Computed values

We ran HSE06@PBE on ordered Zr0.75Hf0.25O2 [P-4m2] and found that its calculated E_g^dir is 6.199 eV.